Computed values

formula, space group, method, atomic volume [Å³/atom]
GeSF2, No. 52, r2SCAN+rVV10, 18.3
Zn4Ca5Sr, No. 123, r²SCAN, 28.8